Calculated properties

compound  symmetry  method  result
PbMoBr6  C2/m  r2SCAN+U+rVV10  occupied Br 4p band center relative to the valence band maximum -2.00 eV
AcFeTeO6  P-31c  r2SCAN+U  electron density-of-states effective mass 7.7 m_e; effective density of states for electrons at room temperature 5.3e+20 cm⁻³; separation between the lowest conduction band and the next one of the same spin 0.00 eV; hole effective mass 6.8 m_e; valence band DOS mass 9.6 m_e; effective DOS Nv (T = 300 K) 7.5e+20 cm⁻³
Y2Mo2O7  I41/a  r2SCAN+U  electron mass m* in the basal (ab) plane 1.6 m_e; electron effective mass along c 2.6 m_e
NH4I  P4/nmm  r2SCAN+rVV10  distance between the nearest nitrogen and hydrogen atoms 1.03 Å; distance between the nearest hydrogen and iodine atoms 2.63 Å